DFT results

According to r²SCAN, Zn₃Au (111) (space group Pm-3n) has a surface energy per unit area of 0.97 J/m2.
At the r²SCAN level, PbGe₅₁ (01-1) (space group P1) shows a surface energy per unit area of 0.99 J/m2.
At the r²SCAN level, In₄Pt₂Zr₅ (111) (space group Cmmm) shows a surface energy per unit area of 1.36 J/m2.
According to r²SCAN, the (110) surface of Sr7Ge2S6 (space group Fmm2) has a surface energy per unit area of 0.35 J/m2.
According to r²SCAN, TaHf₃O₆ (201) (space group Cmm2) has a surface energy per unit area of 1.41 J/m2.
According to r²SCAN, Co₂₄Mn₅ (211) (space group I-43m) has a surface energy per unit area of 2.42 J/m2.
According to r²SCAN+U, the (100) surface of Ni3Mn3V4O16 (space group C2221) (remark: may be polar) has a surface energy per unit area of 1.09 J/m2.
At the r²SCAN level, Be₂B₂PN₅ (11-1) (space group C2) (remark: may be polar) shows a surface energy per unit area of 2.58 J/m2.